First-principles data

[transition-state theory on rev-vdW-DF2//r2SCAN+rVV10] model SiOCH: methylated a-SiO2, 2.8 Si-CH3 nm⁻², 1.4 OH nm⁻², 1,2,4-triazole adsorbed, 1.45 nm² surface unit cell, gas-phase pressure of 10 Pa (remark: not checked against measurements; one patch of a glass that a learned potential made; the slab may have a lower form): log10 of the equilibrium fractional coverage by the intact molecule, ignoring reactions (250 °C) = -4.6